Calculated properties

- MoFe (space group Cmmm): PET-OMat-S (machine-learned potential) formation energy from the elements 0.13 eV/atom